Calculated properties

TiGeSi (C2/m), on the lattice of MoGeSi / OFR2 / density of states within about 0.2 eV of the Fermi level 0.823 states/eV per atom
Hf3Ge3N8 (R-3m), +3% biaxial strain in the (11-20) plane / DFT-PBEsol / theoretical band gap 1.20 eV
BeCdSeTe (Pmm2) / hybrid DFT (HSE06) / volume 25.3 Å³ per atom
BaFCl (P4/nmm), fixed EuFCl cell / DFT-PBEsol / lowest optical phonon at the zone centre (negative if imaginary) 85.96 cm⁻¹
V2InC (P63/mmc) / r2SCAN+rVV10 / density of states within about 0.2 eV of the Fermi level 0.622 states/eV per atom
Ga2Al2N3P (P3m1) / DFT-PBEsol / lowest optical phonon at the zone centre (negative if imaginary) 70.69 cm⁻¹
SnSi₃CGe₃ (R3m) / MACE-MPA-0 (machine-learned potential) / volume 20.4 Å³ per atom
AgCu₅Sn₂ (Amm2) / hybrid DFT (HSE06) (remark: doubtful) / density of states within about 0.2 eV of the Fermi level 0.216 states/eV per atom
Ti₂Rh (I4/mmm), (001) in-plane biaxial strain of -3.6% / HISS (remark: doubtful: the average over energy may be far from the value at the Fermi level itself, and can even change the other way) / density of states within about 0.2 eV of the Fermi level 0.347 states/eV per atom
Hf2SnS4TeSe (Cm) / rev-vdW-DF2 / density of states within about 0.2 eV of the Fermi level 0.236 states/eV per atom
Zn₂GaBiO₆ (R3) / SevenNet-0 (machine-learned potential) / lowest optical phonon at the zone centre (negative if imaginary) 89.42 cm⁻¹
CdGa₂ (I4₁/amd) / DFT (r2SCAN) / lattice constant a 6.073 Å / lattice constant c 6.575 Å / density 6.898 g/cm³ / mean distance to the nearest neighbour 2.768 Å / mean distance from Cd to its 16 nearest neighbours 3.334 Å